{"compound": "orthorhombic Cu₂InAlSe₄ (copper indium aluminum selenide)", "space_group": "Aem2", "method": "PET-OMAD-S (machine-learned potential)", "formation energy from the elements [eV atom⁻¹]": -0.47}
{"compound": "orthorhombic Sc₆Ru₃Pd₂ intermetallic", "space_group": "Immm", "method": "DFT (PBEsol)", "formation energy from the elements [eV atom⁻¹]": -0.62}
{"compound": "cubic ZrIr₇ intermetallic", "space_group": "Fm-3m", "method": "hybrid DFT (HSE06)", "formation energy from the elements [eV atom⁻¹]": -0.45}
{"compound": "orthorhombic MoIrCu₂Al₂ intermetallic", "space_group": "Fmm2", "method": "DFT (r2SCAN)", "formation energy from the elements [eV atom⁻¹]": -0.14}
{"compound": "trigonal Ni₂Au₃CuSn₆ intermetallic", "space_group": "P-31c", "method": "MACE-MPA-0 (machine-learned potential)", "formation energy from the elements [eV atom⁻¹]": -0.19}
{"compound": "triclinic ScBiS₃ (scandium bismuth sulfide)", "space_group": "P-1", "system": "P-1 order with 58% unlike pairs", "method": "DFT (r2SCAN)", "formation energy from the elements [eV atom⁻¹]": -1.27}
{"compound": "orthorhombic TiCuAl intermetallic", "space_group": "Imma", "method": "MACE-MPA-0 (machine-learned potential)", "formation energy from the elements [eV atom⁻¹]": -0.33}
{"compound": "tetragonal Pb₃Cd₂S₅ (lead cadmium sulfide)", "space_group": "I4/mmm", "method": "DFT (PBEsol)", "formation energy from the elements [eV atom⁻¹]": -0.53}
{"compound": "trigonal In₄GaScN₆ (indium gallium scandium nitride)", "space_group": "P3", "method": "SevenNet-l3i5+D3(BJ) (machine-learned potential)", "formation energy from the elements [eV atom⁻¹]": -0.39}
{"compound": "rhombohedral In₂B₂Al₃As₇", "space_group": "R3m", "method": "DFT (r2SCAN)", "formation energy from the elements [eV atom⁻¹]": -0.16}
{"compound": "cubic NbPt₃ intermetallic", "space_group": "Pm-3m", "method": "DFT (PBEsol)", "formation energy from the elements [eV atom⁻¹]": -0.54}
{"compound": "tetragonal MgCdSe₂ (magnesium cadmium selenide)", "space_group": "I-42d", "method": "DFT (PBEsol)", "formation energy from the elements [eV atom⁻¹]": -0.89}